First-principles data

crystal & symmetry & case & method & remark & total spin moment per cell [μ_B] & maximum local spin moment [μ_B] \\
\hline
sodium hydride (NaH) & #139 & neutral sodium-site vacancy, biaxially strained by +1% in the (001) plane, cell of 32 atoms & LDA & doubtful & 0.202 & 0.016 \\
GaAl2F9 & Cmmm & O substituting for F (site 4 of 4), 1 in 18 & r²SCAN & - & 1 & 0.743 \\
dimagnesium silicate (Mg2SiO4) & #164 & substitutional nitrogen on the oxygen site (site 2 of 2), 12.5% N-doped & PBEsol+D3(BJ) & - & 1 & 0.266 \\
YSc2N3 & #47 & substitutional carbon on the nitrogen site (site 2 of 4), on 1 of 12 sublattice sites & HSE06 & doubtful & 0.006 & 0.001 \\